Simulation summary

compound	space group	case	method	remark	surface energy [J/m2]
Hg2STe	I-42d	(110) surface, 6.6 Å film	mBEEF	doubtful: it includes the strain energy of another functional's geometry	0.2
Sr<sub>2</sub>Ag<sub>2</sub>PBi	P3m1	(11-20)-oriented surface, film 9.3 angstroms in thickness	PBEsol	-	0.6
PbCs<sub>2</sub>F<sub>6</sub>	P-3m1	(11-20)-oriented surface, film 9.6 angstroms in thickness	PBEsol	-	0.2
ScW	P4/nmm	(001) surface, 15.0 Å film	PBEsol	-	0.8
C54 TiGe2	Fddd	(010) surface, 10.7 Å film	WC	doubtful: it includes the strain energy of another functional's geometry	1.5
strontium metatantalate (SrTa<sub>2</sub>O<sub>6</sub>)	C2/m	(010)-oriented surface, film 7.7 angstroms in thickness	PBEsol	-	0.9
Al<sub>2</sub>AsSb	Pmc2<sub>1</sub>	(010)-oriented surface, film 7.2 angstroms in thickness	PET-MAD-S 1.6 (machine-learned potential)	-	0.6
Ta<sub>2</sub>ZrC<sub>3</sub>	I4/mmm	(001)-oriented surface, film 20.3 angstroms in thickness	r²SCAN+rVV10	doubtful: it includes the strain energy of another functional's geometry	2.1
YPdGe2	P21/m	(010) surface, 8.5 Å film	PBEsol	-	1.0
VZnO<sub>3</sub>	P-1	(001)-oriented surface, film 5.0 angstroms in thickness	PET-OMat-S (machine-learned potential)	-	0.4
AlAg<sub>4</sub>Au	Cmmm	(010)-oriented surface, film 18.8 angstroms in thickness	EAM (force field)	-	0.9
IrRb<sub>4</sub>O<sub>4</sub>	C2/m	(010)-oriented surface, film 6.5 angstroms in thickness	LDA	doubtful: it includes the strain energy of another functional's geometry	0.6
SnAu<sub>2</sub>Sr<sub>3</sub>	P4/mmm	(110)-oriented surface, film 10.7 angstroms in thickness	HSE06	doubtful: it includes the strain energy of another functional's geometry	0.5
Cd2HgZn2S5	Cm	(010) surface, 7.9 Å film	HSE06	-	0.4
Sc4RhGa3	P4/mmm	(110) surface, 9.3 Å film	PET-OMAD-S (machine-learned potential)	-	1.3
LaLi<sub>2</sub>NaP<sub>2</sub>	P-3m1	(11-20)-oriented surface, film 10.7 angstroms in thickness	HISS	-	1.0
Ag<sub>2</sub>TeI<sub>4</sub>	I4/m	(100)-oriented surface, film 12.0 angstroms in thickness	LDA	doubtful: it includes the strain energy of another functional's geometry	0.3
Pt<sub>2</sub>BaSb<sub>2</sub>	C2/m	(110)-oriented surface, film 14.3 angstroms in thickness	PBEsol	-	0.7
Cu2GeSTe2	Imm2	(100) surface, 4.2 Å film	PBEsol	-	0.3
CoRh<sub>2</sub>Se<sub>6</sub>	C2/m	(110)-oriented surface, film 14.3 angstroms in thickness	MACE-MPA-0 (machine-learned potential)	-	0.8
Al<sub>2</sub>CuPd<sub>6</sub>	Fmmm	(100)-oriented surface, film 4.0 angstroms in thickness	PBEsol	-	1.8
SnPd<sub>5</sub>	C2/m	(100)-oriented surface, film 12.4 angstroms in thickness	PET-MAD-S 1.6 (machine-learned potential)	-	1.7
Au<sub>2</sub>Nb<sub>3</sub>	I4/mmm	(110)-oriented surface, film 7.2 angstroms in thickness	HISS	doubtful: it includes the strain energy of another functional's geometry	2.0
Pt<sub>2</sub>GeSi<sub>2</sub>	P2<sub>1</sub>/m	(010)-oriented surface, film 7.2 angstroms in thickness	r2SCAN	doubtful: it includes the strain energy of another functional's geometry	1.4
GaIn<sub>3</sub>ScN<sub>5</sub>	Imm2	(100)-oriented surface, film 6.9 angstroms in thickness	HSE06	doubtful: it includes the strain energy of another functional's geometry	1.4
SnPd<sub>3</sub>Mg<sub>2</sub>	P-3m1	(10-10)-oriented surface, film 11.7 angstroms in thickness	PET-MAD-S 1.6 (machine-learned potential)	-	1.2
CdSr<sub>2</sub>As<sub>2</sub>	Cmc2<sub>1</sub>	(100)-oriented surface, film 8.8 angstroms in thickness	PBEsol+D3(BJ)	doubtful: it includes the strain energy of another functional's geometry	1.2
TiHf<sub>4</sub>N<sub>5</sub>	I4/m	(110)-oriented surface, film 14.9 angstroms in thickness	PBEsol	-	2.5
MnFeAl2	I-4m2	(100) surface, 3.6 Å film	HSE06	doubtful: it includes the strain energy of another functional's geometry	2.0
Hf<sub>5</sub>N<sub>4</sub>	I4/m	(100)-oriented surface, film 3.5 angstroms in thickness	BLYP	doubtful: it includes the strain energy of another functional's geometry	1.7
InGa3Al2As6	C2	(100) surface, 6.1 Å film	HSE06	-	0.8
Nb4WSi3	I4/mcm	(101) surface, 11.2 Å film	PET-OMat-S (machine-learned potential)	-	2.3